* antipolar orthorhombic (Pbca) ZrO2 with Y on 6.25% of the cation sites and Ta on 6.25% of the cation sites, stress-free, one quasi-random Zr28Y2Ta2O64 cell: DFT (PBEsol) (remark: not checked against measurements) relative energy with respect to the ferroelectric Pca2_1 phase -11.5 meV per formula unit
* HfO2 in the centrosymmetric orthorhombic Pbcn structure with gadolinium and cerium substituting for 6.25% and 3.12% of the cations, respectively, and charge-balancing vacancies at 1.56% of the oxygen positions, 0 GPa, Hf29Gd2CeO63 quasirandom supercell, single configuration: r²SCAN+rVV10 (remark: not checked against measurements) relative energy with respect to the ferroelectric Pca2_1 phase 91.7 meV per formula unit
* monoclinic Hf0.5Zr0.5O2 (P21/c) with uncompensated O vacancies on 1.56% of O sites, 0 GPa, Hf16Zr16O63 quasirandom supercell, single configuration: HSE06 on r²SCAN+rVV10 geometries (remark: not checked against measurements) relative energy with respect to the ferroelectric Pca2_1 phase -59.3 meV per formula unit
* t-phase ZrO2 (P42/nmc) with 3.12% Mg (cation-site basis) and 1.56% compensating O vacancies (O-site basis), 0 GPa, Zr31MgO63 quasirandom supercell, single configuration: r²SCAN+rVV10 (remark: this method missed its lab check) relative energy with respect to the ferroelectric Pca2_1 phase 15.5 meV per formula unit
* m-phase ZrO2 (P21/c) with a tin content of 6.25% of all cations, 0 GPa, Zr30Sn2O64 quasirandom supercell, single configuration: r²SCAN+rVV10 (remark: not checked against measurements) relative energy with respect to the ferroelectric Pca2_1 phase -29.9 meV per formula unit
* (Y,Ta)-codoped HfO2 in the non-polar Pbcn phase, with Y on 12.5% and Ta on 12.5% of cation sites, 0 GPa, Hf24Y4Ta4O64 quasirandom supercell, single configuration: r2SCAN meta-GGA (remark: not checked against measurements) relative energy with respect to the ferroelectric Pca2_1 phase 2.8 meV per formula unit
* antipolar orthorhombic (Pbca) HfO2 with Zr on 75% of the cation sites, with the dopants filling adjacent cation planes in turn, normal to the polar phase's b axis, stress-free, Zr24Hf8O64 cell: r²SCAN+rVV10 (remark: not checked against measurements) relative energy with respect to the ferroelectric Pca2_1 phase -15.3 meV per formula unit
* tetragonal polymorph of ZrO2 (P42/nmc) with 12.5% of its cation sites taken by In and 12.5% by Nb, 0 GPa, Zr24In4Nb4O64 quasirandom supercell, single configuration: HSE06 on r²SCAN+rVV10 geometries (remark: the same calculation in r2SCAN+rVV10 missed its lab check) relative energy with respect to the ferroelectric Pca2_1 phase 18.1 meV per formula unit
* non-polar orthorhombic (Pbcn) HfO2 with Al on 12.5% of the cation sites and compensating vacancies on 3.12% of the O sites, with the dopants filling adjacent cation planes in turn, normal to the polar phase's a axis, no external stress, supercell composition Hf28Al4O62: DFT (PBEsol) (remark: not checked against measurements) relative energy with respect to the ferroelectric Pca2_1 phase 24.8 meV per formula unit
* antipolar Pbca phase of ZrO2 with 6.25% of the cations replaced by Gd, another 3.12% by Si and 1.56% of the O atoms removed for charge compensation, 0 GPa, Zr29Gd2SiO63 quasirandom supercell, single configuration: HSE06 on r²SCAN+rVV10 geometries (remark: not checked against measurements) relative energy with respect to the ferroelectric Pca2_1 phase 3.3 meV per formula unit
* (In,Nb)-codoped HfO2 in the non-polar Pbcn phase, with In on 12.5% and Nb on 12.5% of cation sites, 0 GPa, Hf24In4Nb4O64 quasirandom supercell, single configuration: DFT (PBEsol) (remark: not checked against measurements) relative energy with respect to the ferroelectric Pca2_1 phase 25.3 meV per formula unit
* t-phase (P42/nmc) ZrO2 with La and Ge dopants on 12.5% and 6.25% of the cation sites and compensating vacancies on 3.12% of the O sublattice, 0 GPa, Zr26La4Ge2O62 quasirandom supercell, single configuration: r²SCAN+rVV10 (remark: this method missed its lab check; the polar phase is strongly distorted; a more distorted form of the stress-free polar phase is lower; the tetragonal cell is distorted, and is tetragonal only on average) relative energy with respect to the ferroelectric Pca2_1 phase -60.5 meV per formula unit
* antipolar orthorhombic (Pbca) Hf0.5Zr0.5O2 with Si on 6.25% of the cation sites, stress-free, one quasi-random Hf15Zr15Si2O64 cell: HSE06 on r²SCAN+rVV10 geometries (remark: not checked against measurements) relative energy with respect to the ferroelectric Pca2_1 phase 30.0 meV per formula unit
* zirconium-substituted P21/c HfO2 (50% of cation sites) with the dopants filling adjacent cation planes in turn, the planes stacked along the polar phase's b axis, no external stress, supercell composition Hf16Zr16O64: HSE06 on r²SCAN+rVV10 geometries (remark: not checked against measurements) relative energy with respect to the ferroelectric Pca2_1 phase -65.6 meV per formula unit
* La-doped monoclinic HfO2 (P21/c) with La on 6.25% of cation sites and charge-compensating vacancies on 1.56% of O sites, 0 GPa, Hf30La2O63 quasirandom supercell, single configuration: DFT (PBEsol) (remark: not checked against measurements) relative energy with respect to the ferroelectric Pca2_1 phase -32.6 meV per formula unit
* ZrO2, tetragonal, S.G. P42/nmc, 6.25% of cation sites occupied by Ce, 0 GPa, Zr30Ce2O64 quasirandom supercell, single configuration: r2SCAN meta-GGA (remark: the same calculation in r2SCAN+rVV10 missed its lab check) relative energy with respect to the ferroelectric Pca2_1 phase 21.1 meV per formula unit
* tetragonal (P42/nmc) HfO2 with Ti on 12.5% of the cation sites, stress-free, one quasi-random Hf28Ti4O64 cell: DFT-LDA (remark: the same calculation in r2SCAN+rVV10 missed its lab check; the tetragonal cell is distorted, and is tetragonal only on average) relative energy with respect to the ferroelectric Pca2_1 phase 40.4 meV per formula unit
* t-phase Hf0.5Zr0.5O2 (P42/nmc) with 6.25% Cr (cation-site basis) and 1.56% compensating O vacancies (O-site basis), 0 GPa, Hf15Zr15Cr2O63 quasirandom supercell, single configuration: DFT-LDA (remark: the same calculation in r2SCAN+rVV10 missed its lab check; the tetragonal cell is distorted, and is tetragonal only on average) relative energy with respect to the ferroelectric Pca2_1 phase 34.8 meV per formula unit
* P42/nmc Hf0.5Zr0.5O2 containing 12.5 cation% V and compensating cation vacancies on 3.12% of the cation sites, 0 GPa, Zr14Hf13V4O64 quasirandom supercell, single configuration: DFT-LDA (remark: the same calculation in r2SCAN+rVV10 missed its lab check; the tetragonal cell is distorted, and is tetragonal only on average) relative energy with respect to the ferroelectric Pca2_1 phase -27.9 meV per formula unit
* t-phase (P42/nmc) ZrO2 with La and Al dopants on 6.25% and 6.25% of the cation sites and compensating vacancies on 3.12% of the O sublattice, 0 GPa, Zr28La2Al2O62 quasirandom supercell, single configuration: HSE06 on r²SCAN+rVV10 geometries (remark: the same calculation in r2SCAN+rVV10 missed its lab check; the polar phase is strongly distorted; the tetragonal cell is distorted, and is tetragonal only on average) relative energy with respect to the ferroelectric Pca2_1 phase -45.7 meV per formula unit
* t-phase HfO2 (P42/nmc) with 3.12% Sr (cation-site basis) and 1.56% compensating O vacancies (O-site basis), 0 GPa, Hf31SrO63 quasirandom supercell, single configuration: HSE06 on r²SCAN+rVV10 geometries (remark: the same calculation in r2SCAN+rVV10 missed its lab check; the tetragonal cell is distorted, and is tetragonal only on average) relative energy with respect to the ferroelectric Pca2_1 phase 38.4 meV per formula unit
* t-phase Hf0.5Zr0.5O2 (P42/nmc) with 3.12% Sr (cation-site basis) and 1.56% compensating O vacancies (O-site basis), 0 GPa, Zr16Hf15SrO63 quasirandom supercell, single configuration: r2SCAN meta-GGA (remark: the same calculation in r2SCAN+rVV10 missed its lab check; the tetragonal cell is distorted, and is tetragonal only on average) relative energy with respect to the ferroelectric Pca2_1 phase 34.6 meV per formula unit
* ZrO2 in the monoclinic P21/c phase with cation-site fractions of 12.5% La and 6.25% Ti and a compensating O-site vacancy fraction of 3.12%, 0 GPa, Zr26La4Ti2O62 quasirandom supercell, single configuration: r2SCAN meta-GGA (remark: not checked against measurements; the polar phase is strongly distorted) relative energy with respect to the ferroelectric Pca2_1 phase -11.6 meV per formula unit
* ZrO2 in the monoclinic P21/c phase with cation-site fractions of 6.25% Al and 6.25% Y and a compensating O-site vacancy fraction of 3.12%, 0 GPa, Zr28Al2Y2O62 quasirandom supercell, single configuration: DFT (PBEsol) (remark: not checked against measurements; a more distorted form of the stress-free polar phase is lower) relative energy with respect to the ferroelectric Pca2_1 phase -53.4 meV per formula unit
* antipolar Pbca phase of Hf0.5Zr0.5O2 with 6.25% of the cations replaced by Y, another 3.12% by Ce and 1.56% of the O atoms removed for charge compensation, 0 GPa, Zr15Hf14Y2CeO63 quasirandom supercell, single configuration: HSE06 on r²SCAN+rVV10 geometries (remark: not checked against measurements) relative energy with respect to the ferroelectric Pca2_1 phase -2.4 meV per formula unit
* antipolar orthorhombic (Pbca) Hf0.5Zr0.5O2 with In on 18.8% of the cation sites and compensating vacancies on 4.69% of the O sites, stress-free, one quasi-random Hf13Zr13In6O61 cell: r2SCAN meta-GGA (remark: not checked against measurements; the polar phase is strongly distorted; a more distorted form of the stress-free polar phase is lower) relative energy with respect to the ferroelectric Pca2_1 phase -21.8 meV per formula unit
* nonpolar Pbcn phase of HfO2 with 6.25% cation-site Nb and 3.12% anion-site N substitution, 0 GPa, Hf30Nb2O62N2 quasirandom supercell, single configuration: HSE06 on r²SCAN+rVV10 geometries (remark: not checked against measurements) relative energy with respect to the ferroelectric Pca2_1 phase -16.1 meV per formula unit
* antipolar orthorhombic (Pbca) ZrO2 with Gd on 12.5% of the cation sites, Si on 6.25% of the cation sites and compensating vacancies on 3.12% of the O sites, stress-free, one quasi-random Zr26Gd4Si2O62 cell: HSE06 on r²SCAN+rVV10 geometries (remark: not checked against measurements; the polar phase is strongly distorted) relative energy with respect to the ferroelectric Pca2_1 phase 3.4 meV per formula unit
* t-phase HfO2 (P42/nmc) with 12.5% Yb (cation-site basis) and 3.12% compensating O vacancies (O-site basis), 0 GPa, Hf28Yb4O62 quasirandom supercell, single configuration: DFT (PBEsol) (remark: the same calculation in r2SCAN+rVV10 missed its lab check; the tetragonal cell is distorted, and is tetragonal only on average) relative energy with respect to the ferroelectric Pca2_1 phase -8.8 meV per formula unit
* monoclinic (P21/c) ZrO2 with Al on 6.25% of the cation sites and Ta on 6.25% of the cation sites, stress-free, one quasi-random Zr28Al2Ta2O64 cell: HSE06 on r²SCAN+rVV10 geometries (remark: not checked against measurements) relative energy with respect to the ferroelectric Pca2_1 phase -62.7 meV per formula unit
* antipolar orthorhombic Hf0.5Zr0.5O2 (space group Pbca) with substitutional germanium at 6.25% of cation sites and charge-uncompensated vacancies at 1.56% of O sites, 0 GPa, Hf15Zr15Ge2O63 quasirandom supercell, single configuration: r2SCAN meta-GGA (remark: not checked against measurements) relative energy with respect to the ferroelectric Pca2_1 phase -4.1 meV per formula unit
* tetragonal polymorph of ZrO2 (P42/nmc) with 6.25% of its cation sites taken by In and 6.25% by Ta, 0 GPa, Zr28In2Ta2O64 quasirandom supercell, single configuration: DFT (PBEsol) (remark: the same calculation in r2SCAN+rVV10 missed its lab check) relative energy with respect to the ferroelectric Pca2_1 phase 31.6 meV per formula unit